Computed values

We ran ωB97M-V/SMD//B3LYP-D4 on the third intermediate in the aqueous cleavage of the Zr-O bond of Zr(OH)2F-OZr(OH)3 (a cluster model of ZrO2) by H2O2 (keeping its O-O bond) (3 further explicit waters, etchant at 1 mol/L, a path on which the metal first binds the new group; at this point: with the bond whole and a new group other than water on the metal) and found that its Wiberg bond index of the Zr–O bond to the leaving group is 0.93, its IAO partial charge of the central Zr is 1.69 e and its partial charge on the leaving oxygen from intrinsic atomic orbital analysis is -0.81 e.
When a freestanding (101)-oriented HfO<sub>2</sub> thin film 8 cation layers thick, cut from the ferroelectric orthorhombic Pca2_1 phase (polar axis: c, adsorbate: O as peroxide, atoms added per face per cell: 1, cell area: 36 Å²) is calculated with r2SCAN on r2SCAN+rVV10 geometries (remark: not checked against measurements; it may have no barrier to the lower form; only metastable), the difference in vacuum energy level, positively poled face minus negatively poled face is -2.95 eV.
We ran PBE0-D3(BJ) on r2SCAN+rVV10 geometries on one Ar atom in amorphous WO3 (at one cell's lowest site, centred 3.2 Å from the nearest atom of the undisturbed glass, closest contact Ar to O 3.26 Å) (remark: not checked against measurements; a learned potential made the glass; bonds of the glass change; its cells are open ones, with large voids; counted from a lower form of the glass) and found that its solution energy E<sub>sol</sub> (gas-phase reference, negative = bound) is -0.24 eV.
When a defect pair of gallium-site zirconium and a hydrogen interstitial in beta-gallia in C2/m (charge 0, on the Ga site with 6 O at 1.94 to 2.07 Å, atom: O with 2 Ga at 1.86 Å and 1 Zr at 2.07 Å, 2.1 Å from the defect) is calculated with r2SCAN ΔSCF (remark: such values missed their lab check), the O 1s core-level shift relative to the same site in the perfect crystal is 0.21 eV, the O 1s XPS chemical shift vs. the mean of all oxygen sites in the defect-free crystal is 0.33 eV, the initial-state O 1s binding-energy shift with respect to the corresponding site in the pristine crystal is 0.31 eV and the final-state contribution to the O 1s core-level shift relative to the same site in the perfect crystal is -0.10 eV.
When initially bare Pd(111), after adsorbing 22.9 O per nm² (0.79 nm² cell) is calculated with r2SCAN+rVV10 (remark: a rebuilt layer, which a real surface needn't reach; its electronic state is in doubt; r2SCAN+rVV10's magnetism here may be an artefact), the mean Bader charge per added oxygen atom bonded to 3 Pd is -0.79 e and the average O-Pd distance for added O with 3 bonded Pd neighbors is 1.967 Å.
When the reaction In-O + NH3 → In-NH2 + H-O of one molecule with one In-O bond in non-crystalline In<sub>2</sub>O<sub>3</sub> (reaction at one typical 2.16 Å bond, where the attacked In has 6 O ligands and the departing O binds 4 In at 100°, 110° and 127° to that bond) is calculated with PBE0-D3(BJ) on r2SCAN+rVV10 geometries (remark: a learned potential made the glass), the calculated gamma-point energy gap of the simulation cell before exposure to the molecule is 2.91 eV, the calculated supercell band gap at Γ with the unreacted molecule nearby is 2.60 eV, the calculated zone-centre energy gap of the cell at the reaction's saddle point is 2.77 eV and the calculated HOMO–LUMO gap of the product cell at Γ is 2.75 eV.
We ran harmonic transition-state theory on RPBE//rev-vdW-DF2 on N<sub>2</sub>H<sub>4</sub>(ad) → 2 NH<sub>2</sub>(ad) on Mo(110) (N(CH<sub>3</sub>)<sub>2</sub> precoverage: 2.7 nm⁻²) (supercell area of 1.12 nm²) and found that its log10 of the rate constant of the forward reaction in s⁻¹ at 200 °C is 12.0, its log10 of the rate constant of the forward reaction in s⁻¹ at 300 °C is 12.2, its log10 of the rate constant of the forward reaction in s⁻¹ at 400 °C is 12.4 and its log10 of the reverse rate constant in s⁻¹ at 300 °C, per site at unit coverages is -14.4.
When bare 2×2-reconstructed Si(111) containing adatoms and rest atoms, following fluorine adsorption to 3.9 × 10¹⁴ cm⁻² (1.53 nm² supercell) is calculated with r2SCAN+rVV10 (remark: from a provisional projection), the mean ICOHP in the starting surface of the silicon–silicon back bonds that remain intact, surface Si subsequently bonded to 1 added F is -4.62 eV and the bond-averaged ICOHP for intact back bonds from surface Si with 1 added F to neighboring Si, after modification is -4.65 eV.
We ran r2SCAN ΔSCF on r2SCAN+rVV10 geometries on a C atom (in C3H9Si; bonded to 3 H and Si; one of 3 alike) of the adsorbed product of the step SiHMe3 → SiMe3* + H* on adsorbate-free Co (0001) facet (coverage 1.19 × 10¹⁴ cm⁻²) (remark: not checked against measurements; the product may have lower forms) and found that its core-level C 1s binding-energy shift (relative to C bonded to 3 H and Si in gaseous SiHMe3, after adding the adsorbate-free surface's work function) is -1.49 eV, its initial-state part of the C 1s shift (relative to C bonded to 3 H and Si in gaseous SiHMe3, after adding the adsorbate-free surface's work function) is 0.92 eV and its final-state (screening) part of the C 1s shift (relative to C bonded to 3 H and Si in gaseous SiHMe3, after adding the adsorbate-free surface's work function) is -2.41 eV.
We ran optB88-vdW//rev-vdW-DF2 on the reaction Sc(MeCp)3* → Sc(cyclo[C(CH2)CHCHCHCH])(MeCp)2* + H* on Al/Sc-terminated Al3Sc(111) precovered with 2.0 (MeCp) per nm² (supercell area of 2.03 nm²) (remark: the same calculation in rev-vdW-DF2 missed its lab check on clean surfaces' barriers; the surface itself rearranges) and found that its transition-state energy relative to the adsorbed reactant is 1.00 eV and its transition-state energy relative to that on the clean surface, both referenced to the gas phase is 0.14 eV.
We ran r2SCAN ΔSCF on antimony-site oxygen in zinc blende gallium(III) antimonide (charge +1, atom: Ga with 1 O at 2.02 Å and 3 Sb at 2.67 to 2.75 Å, 2.0 Å from the defect) (remark: such values missed their lab check, which had only other elements; one k-point can split like atoms by about 0.3 eV) and found that its Ga 2p XPS chemical shift relative to the defect-free host is 0.58 eV, its initial-state contribution to the Ga 2p core-level shift relative to the perfect crystal is 0.40 eV and its final-state term of the Ga 2p CLS (referenced to the defect-free bulk) is 0.18 eV.
When lanthanum-site nickel in hexagonal lanthanum(III) oxide in P-3m1 (charge -2, spin 1/2, about C1 symmetry, nucleus: La with 7 O at 2.37 to 2.74 Å and 1 Ni at 3.00 Å, 3.0 Å from the atom with the most spin) is calculated with hybrid DFT (HSE06) (remark: hardly checked against measurements for such a metal; the isotropic part lacks core polarization), the smallest-magnitude principal value of the ¹³⁹La hyperfine tensor is -5.49 MHz, the lanthanum-139 principal hyperfine constant A<sub>2</sub> (second largest in magnitude) is -5.83 MHz and the largest-magnitude principal value of the HFC tensor A(¹³⁹La) is -7.74 MHz.
We ran r2SCAN+rVV10 on Sr-substituted polar orthorhombic Hf<sub>0.5</sub>Zr<sub>0.5</sub>O<sub>2</sub> with Sr on 3.12% of cation sites and 1.56% of the O sites vacant to compensate it (Zr<sub>16</sub>Hf<sub>15</sub>SrO<sub>63</sub> SQS (one configuration), (001) film strained biaxially by 0%, collective polarization reversal, o-t-o path) (remark: this method missed its lab check; real films switch at far lower fields) and found that its intrinsic coercive field for forward switching, from the steepest slope of the energy path is 11.7 MV/cm and its homogeneous-switching coercive field from the path's steepest slope, backward is 8.0 MV/cm.
When the aqueous oxidation of the Si-Ge bond of Si(OH)2-Ge on an edge of a ten-atom cage cut from silicon and capped with H, as on a (100) face, with Si elsewhere (a cluster model of SiGe) by peracetic acid (1 M etchant, +3 explicit H2O, multi-step oxidation) is calculated with LC-ωPBE-D3(BJ)/SMD//B3LYP-D4 (remark: this method missed its lab check; ωB97M-V's barriers for Ge and SiGe are far above those from measured etch rates), the Δ‡G at 25 °C (greatest increase from the reactants or any preceding local minimum) is 85.7 kJ mol⁻¹ and the common logarithm of the transition-state theory (TST) rate per bond per second in 1 molar etchant at 25 °C is -2.2.
We ran r2SCAN on HSE06 geometries on a defect pair of antisite silicon on the hafnium sublattice and hafnium-site titanium in hafnon (hafnium orthosilicate) (charge +1, spin 1/2, about C1 symmetry, nucleus: Hf with 8 O at 2.07 to 2.48 Å, 2.16 Å from the atom with the most spin) and found that its net spin within the atom's Voronoi cell is -0.011 electrons.
We ran DFT (r2SCAN) on interstitial In near the a-SiO<sub>2</sub>/a-InGaZnO<sub>4</sub> interface (model 2) (3.7 Å from interface 2 in a-SiO<sub>2</sub>, bonded to 4 O for q = +3 and to 1 O for q = +1) (remark: one site in one model; shallow levels aren't counted; includes a wider rearrangement of the stack) and found that its stable charge state across the a-InGaZnO<sub>4</sub> band gap is 3 e.